Crystal & Case & Functional & Remark & Result \\
\hline
the reaction acac* + CH3OH* → Hacac* + CH3O* on Co(0001) & Hacac: acetylacetone (enol), acac: acetylacetonate & optB88-vdW//rev-vdW-DF2 & not checked against measurements & ΔE$_{r}$ (each adsorbed species calculated separately) -0.10 eV \\
clean GaAs(110) & reaction In (adatom) + Ga (top layer) → In (top layer) + Ga (adatom) (an adatom's exchange into the top layer), 1.35 nm² cell & HSE06-D3(BJ)//r2SCAN+rVV10 & not checked against measurements & reaction energy 0.48 eV \\
reaction of adsorbed Mo(CH$_{2}$CHCH$_{2}$) with adsorbed H to give adsorbed Mo and adsorbed CH$_{3}$CHCH$_{2}$ on the (321) surface of molybdenum & - & optB88-vdW//rev-vdW-DF2 & this method puts whole depositions too far uphill & ΔE$_{r}$ (each adsorbed species calculated separately) 0.77 eV \\
amorphous WO$_{3}$ with 4.1 OH/nm² (model of the native oxide on W) & reaction O-H* + Ru(C6H6)(chd) → O-Ru(chd)(C6H6·H)* (Ru(C6H6)(chd) = (benzene)(1,3-cyclohexadiene)ruthenium), 1.46 nm² cell & HSE06-D3(BJ)//r2SCAN+rVV10 & not checked against measurements; one patch of a glass that a learned potential made & ΔE, separated reactants → adsorbed products -0.93 eV \\
the reaction Al(dmap)(CH3)* → Al(CH3)* + dmap* on Ni(111) & dmap: 1-dimethylamino-2-propoxide & RPBE//rev-vdW-DF2 & this method puts whole depositions too far uphill & ΔE$_{r}$ (each adsorbed species calculated separately) 0.66 eV \\
cleavage of SiF$_{2}$CH$_{3}$* into CH$_{3}$* and SiF$_{2}$* on PtSi(011) terminated by Si (axis convention b < a < c) & - & r2SCAN+rVV10//rev-vdW-DF2 & not checked against measurements & ΔE$_{r}$ (each adsorbed species calculated separately) -0.28 eV \\
adsorbate-free Si(001)-2×1 with SB steps in the rebonded configuration & reaction GeCl2(g) → GeCl2* (addition to dangling bonds; the Ge atom bridges the two sites) at two neighbouring rebonded atoms at a step's foot (bare Si and bare Si), 4.73 nm² cell & HSE06-D3(BJ)//r2SCAN+rVV10 & not checked against measurements; a structure isn't fully relaxed; the steps were kept buckled, though a level form with spins is lower in some methods & ΔE$_{rxn}$ from the separated reactants to the product -2.50 eV \\
surface reaction CH$_{2}$NC_ads → CHNC_ads + H_ads on single-crystal Ru(0001) & - & optB88-vdW//rev-vdW-DF2 & not checked against measurements & ΔE$_{r}$ (each adsorbed species calculated separately) 0.00 eV \\
dissociation of adsorbed Ir(CH$_{3}$NC(CH$_{3}$)NCH$_{2}$) into adsorbed Ir and adsorbed CH$_{3}$NC(CH$_{3}$)NCH$_{2}$ on Al/Ir-terminated IrAl(110) & - & r2SCAN+rVV10//rev-vdW-DF2 & this method puts whole depositions too far uphill & ΔE$_{r}$ (each adsorbed species calculated separately) 0.12 eV \\
surface decomposition of SiH$_{2}$Cl* to SiHCl* + H* on the Si termination of NiSi$_{2}$(111) & - & RPBE//rev-vdW-DF2 & not checked against measurements & ΔE$_{r}$ (each adsorbed species calculated separately) 0.06 eV \\
CH$_{2}$NH* → CH$_{2}$N* + H* on the Si-terminated (10$\bar{1}$1) surface of hexagonal MoSi$_{2}$ & - & rev-vdW-DF2 & not checked against measurements & ΔE$_{r}$ (each adsorbed species calculated separately) 0.13 eV \\
β-Si3N4(0001) with 6.0 Si-H and 6.0 NH per nm² & reaction Si-H* + aniline → Si-NHPh* + H2, 1.50 nm² cell & ωB97M-V//r2SCAN+rVV10 & not checked against measurements & ΔE, separated reactants → adsorbed products -0.79 eV; E(separated products) − E(separated reactants) -0.68 eV; by-product desorption energy 0.11 eV \\
the reaction CH4* → CH3* + H* on Ir(111) precovered with 7.8 CH per nm² & 1.03 nm² cell & optB88-vdW//rev-vdW-DF2 & not checked against measurements & ΔE$_{r}$ (each adsorbed species calculated separately) 0.38 eV \\
CHCHCHC* → CCHCHC* + H* on the Al-terminated θ-CuAl$_{2}$(001) surface & - & optB88-vdW//rev-vdW-DF2 & not checked against measurements & ΔE$_{r}$ (each adsorbed species calculated separately) 0.43 eV \\
SiHI$_{2}$* -> SiHI* + I* on IrSi(011) with Si termination, in the b < a < c setting & - & optB88-vdW//rev-vdW-DF2 & not checked against measurements & ΔE$_{r}$ (each adsorbed species calculated separately) -0.48 eV \\
amorphous SiO2 with 4.1 OH per nm² & reaction [C2H3O2]* + MoCl5 → Cl* + [C2H3O2]MoCl4 at a full inhibitor layer of acetic acid (bound by AcOH + OH* → C2H3O2* + H2O; 3.4 per nm²), 1.45 nm² cell & optB88-vdW//r2SCAN+rVV10 & not checked against measurements; one patch of a glass that a learned potential made; the slab has a lower form & ΔE, separated reactants → adsorbed products -1.08 eV; E(separated products) − E(separated reactants) 0.03 eV \\
OH-terminated amorphous Ta$_{2}$O$_{5}$ (4.7 OH nm⁻²) & reaction EtOH → OEt* + H* (by O-H scission; EtOH = ethanol), 1.27 nm² cell & HSE06-D3(BJ)//r2SCAN+rVV10 & not checked against measurements; one patch of a glass that a learned potential made; the slab has a lower form & ΔE, separated reactants → adsorbed products -0.98 eV \\
reaction cyclo[CH2CHCHCHCHCH]* → C6H6* + H* on Al-terminated Al3Ti(110) & - & r2SCAN+rVV10//rev-vdW-DF2 & not checked against measurements & ΔE$_{r}$ (each adsorbed species calculated separately) -0.34 eV \\
elementary step CH$_{2}$CC* + * → CH$_{2}$* + C2* on Cu(111) & - & rev-vdW-DF2 & not checked against measurements & ΔE$_{r}$ (each adsorbed species calculated separately) 1.42 eV \\
surface reaction SiH$_{3}$OH_ads → SiH$_{2}$OH_ads + H_ads on single-crystal W(110) & - & rev-vdW-DF2 & not checked against measurements & ΔE$_{r}$ (each adsorbed species calculated separately) -0.35 eV \\
the reaction TiCpCl3* + SiCl3* → TiCpCl2* + SiCl4* on Si-terminated TiSi(210) (axes b < c < a) & - & r2SCAN+rVV10//rev-vdW-DF2 & this method puts whole depositions too far uphill & ΔE$_{r}$ (each adsorbed species calculated separately) 1.06 eV \\
Nb(110) whose terrace holds 4.9 Cl atoms per nm² & etch step *NbCl4 + *Cl → NbCl5(g) (the Nb is an adatom, and takes Cl from the terrace), 1.23 nm² cell & r2SCAN+rVV10 & not checked against measurements & ΔE to the separated products 6.66 eV \\
OH-terminated amorphous Al$_{2}$O$_{3}$ (7.2 OH nm⁻²) & reaction Mo(C6H6)2 → Mo(C6H6)* + C6H6 at a full inhibitor layer of bis(dimethylamino)dimethylsilane (bound by SiMe2(NMe2)2 + H* → SiC4H12N* + C2H7N; 1.8 per nm²), 1.11 nm² cell & HSE06-D3(BJ)//r2SCAN+rVV10 & not checked against measurements; a structure isn't fully relaxed; one patch of a glass that a learned potential made; the slab has a lower form & E(separated products) − E(separated reactants) 1.98 eV \\
surface decomposition of AlH(CH$_{3}$)$_{2}$Cl* to AlH(CH$_{3}$)$_{2}$* + Cl* on the Al termination of Al$_{3}$Ta(110) & - & RPBE//rev-vdW-DF2 & this method puts whole depositions too far uphill & ΔE$_{r}$ (each adsorbed species calculated separately) 0.00 eV \\